First-principles data

We ran PBEsol at r²SCAN's lattice on substitutional Be (BeSi) in diamond cubic Si [Fd-3m] (charge -1, C3v but nearly Td symmetry) and found that its average Be–Si bond length (3 bonds of the defect Be, 64-site supercell) is 2.197 angstrom.